Crystal; Symmetry; Theory; Compression modulus [GPa]
Ca5Cd3O8; R-3m; r2SCAN+rVV10; 132
Cu2MgSiTe4; Pmn21, orthorhombic; r2SCAN+rVV10; 54
Ti2CN; R-3m, rhombohedral; DFT-r2SCAN; 281
CaB5O7F3; Cmc21, orthorhombic; DFT-r2SCAN; 49
Rb3AlO3; P-1, triclinic; DFT-r2SCAN; 37
Cs2Ba4Ag2Au21; R-3m, rhombohedral; r2SCAN+rVV10; 51
Nb3Te2Br4; C2/m; r2SCAN+D4; 29
Mg4TeSe3; P-3m1; r2SCAN+rVV10; 63